[DFT-LDA] Y2IrAgC (#123): calculated band gap = 0.0 eV
[DFT (PBEsol)] post-perovskite calcium stannate, uniaxial strain ε = +1% along [100]: calculated band gap = 2.5 eV [experiment: unstrained CaSnO3 (perovskite, Pnma): optical gap 4.44 eV]
[PBE0-1/3] boron nitride (#216), -1.5% strain along [111], no Poisson relaxation: calculated band gap = 7.2 eV [experiment: unstrained BN (zincblende, F-43m): band gap 6.4 eV (300 K)]
[DD-PBE0+SOC] Ca3SrTa2O9 (P63/m): calculated band gap = 7.4 eV
[HSE06 hybrid DFT] MnAu4 (#87), using the TiAu4 cell parameters: calculated band gap = 0.0 eV
[HSE06 hybrid DFT] BaGaN (#129), using the SrGaN cell parameters: calculated band gap = 0.0 eV
[r2SCAN meta-GGA] CuGaSnSe4 (I-4), on the lattice of CuAlSnSe4: calculated band gap = 0.8 eV [experiment: unstrained CuGaSnSe4 (tetragonal): band gap 1.42 eV]
[HSE06 hybrid DFT] alpha-tin monosulfide, pressurized to 4.5 GPa: calculated band gap = 0.8 eV [experiment: SnS (orthorhombic, Pnma) at ambient pressure: band gap 1.09 eV (300 K, direct)]
[LAK] W2MoB2 (#127): calculated band gap = 0.0 eV
[HSE06 hybrid DFT] YSc2C2 (P-3m1): calculated band gap = 0.0 eV
[r2SCAN meta-GGA] CdSnO3 (P21/m): calculated band gap = 1.4 eV [experiment: CdSnO3 (perovskite): band gap 3.0 eV]
[CAM-B3LYP] Cd2Hg2SeSTe2 (#6): calculated band gap = 2.9 eV